Relaxed structures from a DFT study of an O vacancy near the interface of SiO2 on Si(110)

They can include metastable forms and reference structures, such as a clean host or a free molecule. Learned potentials proposed many of the starting structures, and made any amorphous part.

A reaction's end (H7O72Si152, net moment 1 μB), relaxed in r2SCAN:
231
Lattice="10.8886 0 0 0 11.5491 0 -0.1241 0.8352 31.0585" pbc="T T T"
Si 1.54 4.153 0.523
Si 1.505 0.354 0.621
Si 7.931 2.182 0.623
Si 7.969 6.103 0.646
Si 2.872 6.104 0.679
Si 1.424 7.94 0.702
Si 2.724 9.901 0.712
Si 6.628 0.234 0.841
Si 2.912 2.24 0.752
Si 8.069 9.955 0.805
Si 6.678 4.157 0.851
Si 6.704 8.059 0.877
Si 9.514 2.219 2.427
Si 0.045 4.134 2.427
Si 0.028 0.321 2.502
Si 9.532 6.054 2.452
Si 0 7.976 2.578
Si 9.558 9.931 2.607
Si 4.083 6.065 2.693
Si 4.003 9.903 2.695
Si 5.346 0.274 2.766
Si 4.051 2.231 2.783
Si 5.407 4.138 2.783
Si 5.393 8.013 2.786
Si 8.198 2.205 4.446
Si 1.309 0.291 4.511
Si 1.299 4.135 4.471
Si 8.201 6.047 4.458
Si 1.314 7.971 4.543
Si 8.193 9.912 4.54
Si 6.828 0.282 4.572
Si 2.648 2.216 4.619
Si 6.847 4.128 4.595
Si 2.668 6.05 4.553
Si 6.846 7.979 4.601
Si 2.65 9.905 4.584
Si 9.515 2.192 6.415
Si -0.024 4.123 6.424
Si 9.512 6.046 6.428
Si -0.017 0.272 6.456
Si 5.441 0.274 6.478
Si 4.074 2.2 6.491
Si 5.45 4.118 6.489
Si 4.076 6.037 6.452
Si -0.019 7.965 6.476
Si 5.442 7.965 6.491
Si 4.074 9.894 6.471
Si 9.522 9.895 6.473
Si 1.365 0.258 8.376
Si 6.792 0.26 8.4
Si 2.721 2.187 8.407
Si 8.156 2.183 8.352
Si 1.355 4.108 8.352
Si 6.798 4.107 8.408
Si 2.724 6.029 8.378
Si 8.152 6.036 8.362
Si 1.366 7.954 8.386
Si 6.789 7.957 8.419
Si 2.727 9.881 8.405
Si 8.149 9.882 8.38
Si 4.078 2.174 10.329
Si 9.527 2.168 10.273
Si -0.006 4.099 10.28
Si 5.443 4.096 10.328
Si 4.082 6.019 10.304
Si 9.523 6.026 10.282
Si 0.006 7.945 10.312
Si 5.44 7.946 10.35
Si 4.08 9.87 10.342
Si 9.533 9.867 10.279
Si 0.001 11.793 10.299
Si 5.437 11.797 10.324
Si 2.707 2.16 12.239
Si 8.17 2.154 12.202
Si 1.353 4.091 12.21
Si 6.814 4.082 12.24
Si 2.723 6.01 12.218
Si 8.172 6.014 12.215
Si 1.366 7.936 12.248
Si 8.179 9.856 12.191
Si 1.357 11.78 12.236
Si 6.814 11.774 12.23
Si 6.808 7.943 12.275
Si 2.725 9.862 12.275
Si 4.089 2.125 14.142
Si 9.544 2.143 14.11
Si 0.003 4.069 14.139
Si 4.114 6.01 14.117
Si 9.533 6.011 14.136
Si 9.539 9.84 14.098
Si 5.437 4.055 14.153
Si 0.018 7.926 14.182
Si 5.441 7.94 14.213
Si 4.068 9.858 14.228
Si 0.006 11.768 14.165
Si 5.451 11.773 14.154
Si 8.118 9.84 15.948
Si 8.233 2.15 16.046
Si 1.485 4.03 15.976
Si 2.747 5.987 16.005
Si 8.108 5.998 16.007
Si 2.794 2.081 16.096
Si 6.808 4.046 16.061
Si 1.366 7.901 16.135
Si 1.322 11.771 16.135
Si 6.826 11.791 16.062
Si 6.737 7.935 16.193
Si 2.715 9.848 16.193
Si 9.542 5.861 17.829
Si 9.445 9.793 17.834
Si 0.204 4.106 17.885
Si 4.04 5.926 17.948
Si 4.174 2.105 18.032
Si 9.642 2.257 17.964
Si 5.474 4.058 18.012
Si 10.771 7.866 17.98
Si 5.544 11.731 18.04
Si 10.8 11.718 18.068
Si 5.301 7.87 18.163
Si 4.036 9.932 18.193
O 8.345 9.648 19.062
H 3.277 2.111 19.228
O 8.626 2.71 19.192
O 8.638 5.459 19.162
O 1.027 4.261 19.325
O 3.085 5.91 19.289
O 6.572 11.642 19.343
O 6.394 4.089 19.389
O 0.831 11.525 19.422
O 6.04 7.508 19.613
O 3.149 10.272 19.558
Si 7.972 4.095 19.74
Si 7.541 10.584 20.11
Si 1.923 5.289 20.214
Si 0.316 7.886 20.285
Si 1.785 10.624 20.377
O 1.036 6.513 20.789
O 1.106 9.215 20.786
H 9.864 7.927 20.898
H 8.512 11.347 20.903
O 6.679 9.579 21.037
Si 6.085 8.077 21.12
O 8.236 4.095 21.312
O 2.558 4.518 21.469
O 1.972 11.463 21.737
O 4.608 8.178 21.797
O 6.95 7.122 22.121
O 3.086 2.121 22.408
O 4.965 3.993 22.491
Si 3.364 3.703 22.581
Si 8.733 4.594 22.747
O 9.205 6.151 22.802
Si 2.077 0.982 22.949
Si 7.63 1.039 22.895
O 9.969 3.699 23.242
Si 8.1 7.245 23.276
O 7.096 11.117 23.268
O 0.681 1.662 23.416
O 6.432 2.006 23.383
Si 4.457 8.35 23.403
O 8.441 8.834 23.384
Si 6.048 3.544 23.624
O 8.998 1.281 23.739
O 7.401 4.422 23.666
O 3.233 9.312 23.788
Si 10.221 2.296 24.016
O 5.849 8.953 23.987
O 2.89 4.091 24.092
O 4.115 6.892 24.054
Si 7.264 9.748 24.069
O 2.676 11.796 24.263
H 0.392 9.195 24.574
O 0.785 10.07 24.593
O 7.822 6.869 24.845
Si 2.377 10.285 24.766
O 5.321 3.642 25.065
Si 3.781 3.939 25.446
O 10.208 2.607 25.615
Si 3.527 6.814 25.567
O 1.94 7.17 25.599
O 7.618 10.065 25.614
O 10.254 7.239 25.952
O 9.094 4.932 26.145
Si 8.795 6.52 26.092
H 6.683 0.812 26.208
O 3.731 5.355 26.224
O 3.203 2.736 26.336
O 2.829 10.076 26.315
O 4.351 7.921 26.389
Si 0.783 7.103 26.726
Si 6.779 10.978 26.674
Si 9.491 3.491 26.766
O 5.313 10.359 26.844
Si 4.08 9.369 27.058
O 8.146 2.838 27.402
O 8.099 7.076 27.435
O 1.352 1.327 27.612
O 0.929 5.752 27.579
Si 2.626 2.299 27.767
O 1.002 8.298 27.776
O 10.47 3.645 28.049
O 7.474 10.91 28.134
O 9.845 12.057 28.346
O 9.66 9.449 28.498
O 3.731 1.493 28.636
O 2.169 3.641 28.56
Si 0.813 4.522 28.605
O 3.914 9.025 28.633
O 7.346 4.978 28.708
O 5.932 2.838 28.838
Si 7.447 3.379 28.764
Si 7.391 6.577 28.79
Si 8.896 10.836 28.848
Si 0.513 12.145 28.777
O 5.889 7.179 28.872
Si 0.321 9.206 28.903
O 1.082 10.637 28.96
Si 4.762 8.066 29.631
Si 4.812 2.065 29.694
O 8.297 2.94 30.087
O 0.583 4.991 30.136
O 8.283 7.001 30.09
O 0.634 1.354 30.206
O 3.732 7.082 30.407
O 0.409 8.557 30.378
O 8.779 10.918 30.451
O 5.534 0.9 30.551
H 3.536 10.722 30.624
O 4.028 3.052 30.709
O 5.533 9.034 30.665
H 5.589 5.066 30.782

A reaction's end (H7O72Si152, net moment 1 μB), relaxed in r2SCAN:
231
Lattice="10.8886 0 0 0 11.5491 0 -0.1241 0.8352 31.0585" pbc="T T T"
Si 1.499 4.035 0.486
Si 1.518 0.28 0.598
Si 7.943 2.135 0.621
Si 2.859 5.992 0.648
Si 7.971 6.06 0.632
Si 1.447 7.86 0.65
Si 2.736 9.831 0.701
Si 6.644 0.185 0.834
Si 2.912 2.167 0.766
Si 6.686 4.108 0.843
Si 6.698 8.013 0.847
Si 8.087 9.903 0.796
Si 9.51 2.175 2.437
Si 0.036 4.09 2.421
Si 9.527 6.017 2.449
Si 0.022 0.272 2.483
Si 0.007 7.933 2.541
Si 9.55 9.883 2.621
Si 4.063 6.008 2.682
Si 4.002 9.86 2.694
Si 5.359 0.226 2.766
Si 4.061 2.185 2.789
Si 5.411 4.097 2.78
Si 5.386 7.964 2.765
Si 1.3 0.264 4.505
Si 8.191 2.178 4.46
Si 1.293 4.108 4.472
Si 8.196 6.024 4.463
Si 1.305 7.946 4.531
Si 6.823 0.252 4.587
Si 2.646 2.188 4.622
Si 6.839 4.104 4.605
Si 2.662 6.024 4.558
Si 6.828 7.949 4.599
Si 2.645 9.88 4.584
Si 8.186 9.879 4.562
Si 9.502 2.185 6.435
Si 10.857 4.114 6.434
Si 9.502 6.038 6.438
Si 5.432 0.265 6.496
Si 10.86 0.263 6.46
Si 4.061 2.192 6.507
Si 5.438 4.112 6.504
Si 4.061 6.031 6.471
Si -0.026 7.957 6.48
Si 5.431 7.958 6.5
Si 4.06 9.887 6.481
Si 9.509 9.884 6.505
Si 1.345 0.268 8.389
Si 6.777 0.27 8.429
Si 2.706 2.196 8.427
Si 8.141 2.195 8.38
Si 1.339 4.118 8.373
Si 6.779 4.119 8.433
Si 2.709 6.041 8.404
Si 8.139 6.046 8.377
Si 1.347 7.967 8.406
Si 6.774 7.967 8.436
Si 2.712 9.893 8.42
Si 8.138 9.892 8.427
Si 9.503 2.199 10.314
Si -0.022 4.127 10.308
Si 4.058 6.05 10.342
Si 9.509 6.054 10.3
Si -0.014 7.977 10.342
Si -0.02 11.823 10.319
Si 4.057 2.203 10.358
Si 5.424 4.127 10.363
Si 5.424 7.974 10.371
Si 4.061 9.897 10.361
Si 9.505 9.898 10.352
Si 5.418 11.826 10.357
Si 8.159 6.06 12.233
Si 2.685 2.208 12.274
Si 8.146 2.203 12.254
Si 1.327 4.136 12.251
Si 6.791 4.139 12.285
Si 2.695 6.059 12.264
Si 1.331 7.987 12.292
Si 6.791 7.982 12.3
Si 2.704 9.904 12.296
Si 8.151 9.91 12.291
Si 1.335 11.822 12.254
Si 6.782 11.827 12.279
Si 4.076 2.22 14.174
Si 9.516 2.196 14.174
Si -0.032 4.128 14.181
Si 5.429 4.139 14.216
Si 4.06 6.076 14.187
Si 9.504 6.07 14.162
Si -0.035 8.008 14.229
Si 5.427 7.988 14.237
Si 4.067 9.905 14.235
Si 9.485 9.918 14.245
Si -0.01 11.828 14.187
Si 5.415 11.844 14.203
Si 8.084 6.046 16.032
Si 2.796 2.235 16.131
Si 8.218 2.171 16.125
Si 1.383 4.122 16.068
Si 2.632 6.102 16.055
Si 1.435 11.866 16.053
Si 6.764 11.866 16.131
Si 6.781 4.093 16.152
Si 1.281 8.04 16.195
Si 6.716 7.986 16.22
Si 2.741 9.911 16.2
Si 8.063 9.924 16.154
Si 9.482 6.025 17.883
Si 0.094 11.753 17.941
Si 0.102 4.186 18.011
Si 3.938 6.083 17.971
Si 4.127 2.249 18.104
Si 5.372 4.246 18.078
Si 10.673 8.035 18.061
Si 9.395 10.053 18.076
Si 5.49 11.88 18.118
Si 9.448 2.406 18.185
Si 5.291 7.974 18.168
Si 4.053 10.022 18.206
O 8.123 3.182 18.839
O 8.484 5.834 19.197
H 3.189 2.226 19.267
O 3.02 6.063 19.339
O 0.955 11.593 19.332
H 9.669 1.478 19.37
O 0.999 4.361 19.395
O 6.15 4.569 19.52
O 8.661 10.395 19.531
O 6.462 11.844 19.461
O 6.101 7.706 19.594
O 3.184 10.255 19.6
Si 7.754 4.479 19.712
Si 1.889 5.397 20.271
Si 0.264 7.966 20.347
Si 1.809 10.667 20.363
Si 7.458 11.02 20.454
O 1.065 9.303 20.794
O 0.987 6.6 20.867
H 9.824 8.022 20.986
Si 6.133 8.215 21.12
O 6.713 9.725 21.11
O 8.3 4.21 21.188
O 2.546 4.59 21.493
O 1.973 11.499 21.722
O 4.652 8.255 21.789
O 6.996 7.215 22.087
O 3.113 2.13 22.348
O 4.992 3.976 22.33
Si 7.69 0.739 22.507
Si 3.397 3.714 22.517
O 6.625 1.964 22.622
Si 8.758 4.602 22.672
O 9.203 6.162 22.802
Si 2.121 0.999 22.938
O 9.127 1.246 23.064
O 10.015 3.714 23.132
Si 6.129 3.342 23.309
Si 8.113 7.267 23.279
O 0.751 1.692 23.443
Si 4.47 8.353 23.397
O 8.445 8.854 23.462
O 7.422 4.291 23.554
O 7.142 11.191 23.557
Si 10.175 2.241 23.794
O 3.208 9.271 23.768
O 4.162 6.868 23.991
O 5.838 8.974 24.029
O 2.998 4.053 24.059
Si 7.267 9.732 24.193
O 2.741 11.783 24.231
O 0.809 10.119 24.619
H 0.372 9.267 24.669
O 5.398 3.176 24.761
O 7.825 6.821 24.831
Si 2.413 10.28 24.755
Si 3.983 3.755 25.321
O 9.897 2.409 25.4
Si 3.663 6.653 25.524
O 2.049 6.855 25.648
O 7.615 9.937 25.758
O 10.314 7.093 25.876
O 9.067 4.827 26.071
O 4.127 5.195 26.065
Si 8.826 6.428 26.051
O 3.338 2.647 26.288
O 2.893 10.016 26.286
H 6.656 12.25 26.293
O 4.388 7.822 26.361
Si 9.425 3.354 26.64
Si 0.825 6.971 26.698
Si 6.782 10.883 26.794
O 5.335 10.236 26.998
Si 4.086 9.247 27.066
O 8.117 2.758 27.397
O 8.173 6.992 27.416
O 1.42 1.248 27.534
O 1.024 8.263 27.637
Si 2.69 2.233 27.697
O 0.845 5.719 27.691
O 10.528 3.474 27.833
O 7.508 10.872 28.239
O 9.904 11.995 28.335
O 2.192 3.583 28.45
Si 0.781 4.37 28.55
O 9.706 9.396 28.485
O 3.765 1.442 28.617
O 3.852 8.849 28.622
O 7.399 4.922 28.704
Si 0.587 12.077 28.718
Si 7.465 3.324 28.768
Si 7.437 6.521 28.771
O 5.927 7.113 28.846
Si 0.382 9.136 28.821
O 5.941 2.817 28.867
O 1.147 10.565 28.889
Si 8.964 10.783 28.881
Si 4.769 7.951 29.62
Si 4.816 2.023 29.697
O 0.726 1.293 30.143
O 8.325 2.884 30.085
O 0.52 4.727 30.114
O 8.307 6.959 30.081
O 0.501 8.462 30.285
O 3.777 6.945 30.418
O 8.885 10.858 30.49
O 5.534 0.858 30.556
O 5.518 8.958 30.636
H 3.558 10.673 30.621
O 4.007 3.002 30.701
H 5.598 5.001 30.774

A reaction's end (H7O72Si152, net moment 1 μB), relaxed in r2SCAN:
231
Lattice="10.8886 0 0 0 11.5491 0 -0.1241 0.8352 31.0585" pbc="T T T"
Si 1.543 4.154 0.53
Si 1.504 0.353 0.624
Si 7.929 2.182 0.625
Si 7.968 6.102 0.647
Si 2.873 6.105 0.68
Si 1.423 7.939 0.7
Si 2.723 9.901 0.714
Si 6.628 0.234 0.841
Si 2.913 2.239 0.754
Si 8.066 9.953 0.801
Si 6.676 4.157 0.852
Si 6.702 8.057 0.881
Si 9.512 2.219 2.429
Si 0.044 4.133 2.431
Si 0.026 0.32 2.504
Si 9.531 6.053 2.454
Si -0.002 7.975 2.577
Si 9.556 9.93 2.603
Si 4.081 6.064 2.695
Si 4 9.901 2.697
Si 5.345 0.272 2.766
Si 4.05 2.229 2.785
Si 5.405 4.136 2.784
Si 5.392 8.011 2.789
Si 8.196 2.202 4.447
Si 1.306 0.288 4.514
Si 1.297 4.132 4.474
Si 8.199 6.045 4.46
Si 1.311 7.969 4.544
Si 8.192 9.909 4.539
Si 6.826 0.279 4.572
Si 2.646 2.213 4.621
Si 6.844 4.125 4.597
Si 2.665 6.048 4.554
Si 6.844 7.977 4.603
Si 2.648 9.902 4.586
Si 9.511 2.189 6.417
Si 10.861 4.119 6.426
Si 9.508 6.043 6.431
Si -0.021 0.268 6.458
Si 5.438 0.27 6.479
Si 4.071 2.196 6.493
Si 5.447 4.114 6.491
Si 4.073 6.034 6.454
Si -0.023 7.961 6.477
Si 5.44 7.961 6.494
Si 4.071 9.891 6.473
Si 9.518 9.892 6.474
Si 1.361 0.253 8.378
Si 6.788 0.254 8.402
Si 2.716 2.182 8.409
Si 8.152 2.178 8.354
Si 1.351 4.104 8.354
Si 6.794 4.102 8.411
Si 2.72 6.024 8.38
Si 8.147 6.031 8.364
Si 1.362 7.949 8.389
Si 6.785 7.952 8.422
Si 2.723 9.876 8.408
Si 8.146 9.877 8.383
Si 4.073 2.168 10.331
Si 9.522 2.162 10.276
Si -0.011 4.094 10.282
Si 5.437 4.09 10.33
Si 4.077 6.014 10.306
Si 9.518 6.02 10.284
Si 0.001 7.939 10.314
Si 4.075 9.864 10.344
Si 9.527 9.861 10.284
Si -0.004 11.787 10.302
Si 5.432 11.791 10.325
Si 5.435 7.941 10.352
Si 8.163 2.147 12.204
Si 2.701 2.154 12.241
Si 1.348 4.085 12.212
Si 6.808 4.076 12.242
Si 2.717 6.005 12.22
Si 8.165 6.008 12.217
Si 8.173 9.85 12.198
Si 1.351 11.773 12.24
Si 6.807 11.767 12.232
Si 1.36 7.93 12.251
Si 6.802 7.937 12.278
Si 2.719 9.856 12.278
Si 4.082 2.119 14.144
Si 9.537 2.135 14.113
Si -0.006 4.062 14.139
Si 4.108 6.004 14.119
Si 9.526 6.005 14.137
Si 9.53 9.834 14.109
Si 5.431 4.05 14.155
Si 0.009 7.92 14.185
Si 5.435 7.935 14.217
Si 4.061 9.852 14.232
Si 0 11.761 14.169
Si 5.445 11.766 14.155
Si 8.226 2.143 16.049
Si 1.474 4.024 15.976
Si 2.734 5.98 16.002
Si 8.102 5.992 16.01
Si 8.111 9.834 15.966
Si 2.785 2.078 16.096
Si 6.803 4.039 16.062
Si 1.356 7.896 16.138
Si 1.316 11.766 16.139
Si 6.817 11.785 16.064
Si 6.731 7.928 16.196
Si 2.708 9.841 16.198
Si 9.536 5.861 17.832
Si 0.196 4.104 17.887
Si 4.028 5.916 17.941
Si 9.44 9.796 17.854
Si 4.164 2.1 18.031
Si 9.634 2.256 17.967
Si 5.467 4.051 18.012
Si 10.763 7.866 17.986
Si 5.53 11.725 18.036
Si 10.795 11.719 18.074
Si 5.293 7.854 18.161
Si 4.03 9.922 18.197
O 8.362 9.654 19.105
H 3.268 2.107 19.227
O 8.618 2.715 19.193
O 8.631 5.463 19.166
O 1.018 4.258 19.328
O 3.08 5.901 19.287
O 6.553 11.638 19.345
O 6.385 4.089 19.39
O 0.83 11.525 19.425
O 6.026 7.462 19.608
O 3.145 10.264 19.562
Si 7.963 4.099 19.742
Si 7.518 10.585 20.141
Si 1.918 5.283 20.215
Si 0.313 7.881 20.291
Si 1.78 10.62 20.379
O 1.038 6.509 20.793
O 1.099 9.213 20.79
H 9.863 7.917 20.907
O 6.612 9.554 21.01
Si 6.058 8.04 21.112
O 8.225 4.096 21.315
H 7.993 1.23 21.474
O 2.555 4.508 21.468
O 1.966 11.461 21.74
O 4.58 8.132 21.789
O 6.935 7.107 22.125
O 3.092 2.114 22.414
O 4.966 3.987 22.485
Si 3.365 3.698 22.58
Si 8.728 4.59 22.749
O 9.2 6.146 22.803
Si 7.684 1.042 22.893
Si 2.079 0.977 22.953
O 9.963 3.69 23.241
O 7.148 11.111 23.18
O 6.469 2.006 23.317
Si 8.091 7.238 23.273
O 0.688 1.665 23.427
Si 4.444 8.341 23.392
O 8.431 8.825 23.366
Si 6.054 3.526 23.608
O 7.398 4.419 23.673
O 9.008 1.284 23.785
O 3.211 9.291 23.778
O 5.832 8.986 23.948
Si 10.233 2.301 24.034
Si 7.258 9.761 24.025
O 2.896 4.09 24.091
O 4.134 6.887 24.062
O 2.677 11.782 24.263
H 0.378 9.194 24.57
O 0.776 10.066 24.601
O 7.823 6.875 24.848
Si 2.371 10.271 24.762
O 5.321 3.586 25.048
Si 3.791 3.922 25.441
O 10.233 2.626 25.628
Si 3.545 6.801 25.573
O 1.956 7.15 25.607
O 7.602 10.102 25.567
O 10.263 7.238 25.951
O 9.095 4.937 26.149
Si 8.799 6.526 26.094
H 6.657 0.828 26.206
O 3.766 5.339 26.219
O 3.197 2.731 26.336
O 2.83 10.06 26.308
O 4.363 7.912 26.396
Si 0.791 7.099 26.727
Si 6.771 10.989 26.653
Si 9.496 3.499 26.775
O 5.312 10.355 26.835
Si 4.084 9.362 27.056
O 8.148 2.84 27.403
O 8.105 7.083 27.437
O 1.35 1.327 27.616
O 0.931 5.752 27.585
Si 2.624 2.299 27.769
O 1.009 8.298 27.774
O 10.465 3.652 28.065
O 7.482 10.907 28.103
O 9.845 12.057 28.346
O 9.664 9.448 28.49
O 3.732 1.494 28.637
O 2.168 3.64 28.564
Si 0.815 4.524 28.613
O 3.918 9.026 28.632
O 7.349 4.981 28.705
O 5.931 2.842 28.836
Si 7.447 3.382 28.763
Si 7.394 6.58 28.791
Si 8.894 10.833 28.836
Si 0.511 12.144 28.781
O 5.892 7.181 28.874
Si 0.324 9.205 28.9
O 1.083 10.636 28.96
Si 4.763 8.066 29.632
Si 4.812 2.067 29.694
O 8.294 2.942 30.088
O 0.586 4.994 30.144
O 8.285 7.001 30.092
O 0.63 1.352 30.21
O 3.732 7.082 30.408
O 0.41 8.556 30.375
O 8.761 10.911 30.438
O 5.537 0.902 30.548
H 3.535 10.723 30.626
O 4.028 3.052 30.711
O 5.532 9.034 30.668
H 5.589 5.065 30.782

A reaction's end (H7O72Si152, net moment 1 μB), relaxed in r2SCAN:
231
Lattice="10.8886 0 0 0 11.5491 0 -0.1241 0.8352 31.0585" pbc="T T T"
Si 1.491 4.043 0.488
Si 1.507 0.284 0.598
Si 7.934 2.137 0.628
Si 7.961 6.066 0.633
Si 1.44 7.862 0.645
Si 2.851 5.994 0.658
Si 2.727 9.835 0.695
Si 6.631 0.189 0.83
Si 2.902 2.171 0.759
Si 6.678 4.112 0.841
Si 6.685 8.017 0.842
Si 8.075 9.908 0.795
Si 9.502 2.179 2.436
Si 0.025 4.096 2.416
Si 9.518 6.024 2.445
Si 0.013 0.277 2.48
Si -0.001 7.939 2.535
Si 9.54 9.888 2.617
Si 4.056 6.017 2.686
Si 3.991 9.866 2.688
Si 5.347 0.232 2.761
Si 4.052 2.192 2.781
Si 5.4 4.104 2.775
Si 5.376 7.973 2.761
Si 1.291 0.271 4.5
Si 8.181 2.185 4.452
Si 1.285 4.116 4.463
Si 8.187 6.032 4.455
Si 1.296 7.954 4.525
Si 6.814 0.259 4.579
Si 2.636 2.196 4.613
Si 6.832 4.112 4.595
Si 2.652 6.033 4.556
Si 6.821 7.958 4.592
Si 2.635 9.887 4.578
Si 8.178 9.886 4.557
Si 9.495 2.194 6.421
Si 10.848 4.123 6.42
Si 9.494 6.048 6.428
Si 5.423 0.274 6.486
Si 10.852 0.272 6.453
Si 4.054 2.201 6.494
Si 5.43 4.122 6.491
Si 4.053 6.042 6.463
Si 5.423 7.968 6.492
Si 10.854 7.967 6.472
Si 4.052 9.896 6.473
Si 9.501 9.894 6.497
Si 1.339 0.279 8.381
Si 6.77 0.28 8.416
Si 2.699 2.207 8.412
Si 8.133 2.205 8.36
Si 1.334 4.13 8.355
Si 6.773 4.131 8.416
Si 2.702 6.054 8.393
Si 8.131 6.059 8.363
Si 1.341 7.979 8.396
Si 6.767 7.98 8.425
Si 2.704 9.904 8.411
Si 8.131 9.904 8.418
Si -0.026 0.287 10.311
Si 5.415 0.288 10.346
Si 4.052 2.213 10.341
Si 9.499 2.212 10.284
Si -0.03 4.143 10.284
Si 5.414 4.141 10.34
Si 4.054 6.068 10.327
Si 9.5 6.07 10.284
Si -0.019 7.991 10.332
Si 9.503 9.911 10.338
Si 5.418 7.992 10.36
Si 4.053 9.913 10.352
Si 8.138 2.219 12.214
Si 1.328 4.157 12.216
Si 2.694 6.081 12.249
Si 8.146 6.081 12.215
Si 2.676 2.22 12.25
Si 6.784 4.154 12.253
Si 1.328 8.005 12.281
Si 6.783 8.009 12.29
Si 2.697 9.925 12.286
Si 8.157 9.922 12.28
Si 1.324 11.838 12.25
Si 6.784 11.835 12.266
Si 4.069 2.216 14.145
Si 9.519 2.223 14.115
Si -0.029 4.157 14.139
Si 9.501 6.097 14.135
Si 5.405 4.15 14.169
Si 4.075 6.109 14.161
Si -0.023 8.018 14.229
Si 5.418 8.031 14.227
Si 4.036 9.936 14.242
Si 9.486 9.929 14.239
Si -0.024 11.845 14.188
Si 5.419 11.855 14.192
Si 8.208 2.237 16.047
Si 1.457 4.148 15.97
Si 8.065 6.094 15.992
Si 2.771 2.207 16.086
Si 6.78 4.133 16.074
Si 2.702 6.117 16.061
Si 1.339 11.886 16.119
Si 6.772 11.901 16.123
Si 1.283 8.025 16.212
Si 6.706 8.032 16.213
Si 2.689 9.94 16.21
Si 8.074 9.959 16.154
Si 9.488 5.994 17.812
Si 9.643 2.373 17.937
Si 0.162 4.25 17.86
Si 4.103 2.228 18.042
Si 5.443 4.149 18.026
Si 4.024 6.029 17.994
Si 10.631 8.031 18.062
Si 9.394 10.077 18.093
Si -0.014 11.878 18.06
Si 5.476 11.869 18.102
Si 5.293 7.975 18.178
Si 4.024 10.02 18.201
O 8.566 5.541 19.111
H 3.187 2.26 19.222
O 8.587 2.773 19.152
O 0.983 4.388 19.298
O 3.087 5.989 19.346
O 6.361 4.149 19.405
O 0.898 11.663 19.42
O 8.621 10.386 19.539
O 6.426 11.845 19.459
O 6.118 7.709 19.601
O 3.139 10.291 19.577
Si 7.948 4.165 19.704
Si 1.891 5.365 20.226
Si 0.263 7.948 20.332
Si 1.776 10.683 20.375
Si 7.428 11.032 20.457
O 1.026 6.593 20.823
O 1.041 9.302 20.771
H 9.835 7.973 20.999
Si 6.12 8.226 21.128
O 6.681 9.742 21.124
O 8.305 4.162 21.25
O 2.482 4.512 21.449
O 4.631 8.262 21.783
O 1.976 11.458 21.764
O 6.973 7.23 22.104
O 4.955 3.986 22.306
O 3.116 2.1 22.369
Si 7.673 0.762 22.504
Si 3.363 3.693 22.498
O 6.6 1.984 22.587
Si 8.737 4.602 22.719
O 9.176 6.166 22.817
Si 2.109 0.982 22.96
O 9.111 1.271 23.064
O 9.998 3.737 23.211
Si 6.094 3.353 23.291
Si 8.089 7.274 23.295
O 0.736 1.691 23.434
Si 4.449 8.364 23.392
O 8.421 8.862 23.478
O 7.375 4.311 23.569
O 7.126 11.209 23.551
Si 10.168 2.243 23.817
O 3.182 9.271 23.77
O 2.947 4.063 24.03
O 4.15 6.876 23.983
O 5.81 8.996 24.028
Si 7.241 9.752 24.194
O 2.711 11.78 24.269
H 0.357 9.243 24.64
O 0.785 10.102 24.641
O 5.335 3.177 24.728
O 7.802 6.823 24.845
Si 2.389 10.269 24.771
H 7.409 1.857 25.159
Si 3.927 3.759 25.295
O 9.93 2.392 25.434
Si 3.638 6.657 25.511
O 2.027 6.879 25.628
O 7.582 9.96 25.761
O 10.296 7.084 25.874
O 4.081 5.192 26.047
O 9.05 4.817 26.073
Si 8.81 6.419 26.055
O 3.288 2.652 26.267
O 2.877 10.001 26.298
H 6.584 12.247 26.325
O 4.372 7.808 26.363
Si 9.427 3.35 26.652
Si 0.81 6.976 26.688
Si 6.746 10.874 26.819
O 5.316 10.204 27.044
Si 4.061 9.223 27.082
O 8.124 2.751 27.416
O 8.165 6.989 27.421
O 1.408 1.248 27.539
O 1.001 8.265 27.633
Si 2.675 2.236 27.691
O 0.859 5.719 27.676
O 10.522 3.488 27.848
O 7.493 10.877 28.251
O 9.891 11.997 28.336
O 2.187 3.583 28.456
O 9.689 9.398 28.489
O 3.767 1.451 28.596
Si 0.783 4.381 28.551
O 3.815 8.814 28.633
O 7.403 4.922 28.714
Si 0.574 12.078 28.721
Si 7.466 3.325 28.78
Si 7.431 6.521 28.776
O 5.917 7.105 28.849
Si 0.367 9.136 28.821
O 5.94 2.823 28.871
O 1.132 10.565 28.892
Si 8.953 10.787 28.885
Si 4.756 7.937 29.627
Si 4.807 2.028 29.689
O 0.712 1.295 30.145
O 8.324 2.884 30.096
O 0.521 4.75 30.111
O 8.3 6.967 30.083
O 0.491 8.46 30.282
O 3.78 6.926 30.436
O 8.88 10.864 30.494
O 5.522 0.863 30.551
O 5.505 8.957 30.631
H 3.549 10.681 30.615
O 3.994 3.003 30.691
H 5.595 4.999 30.769
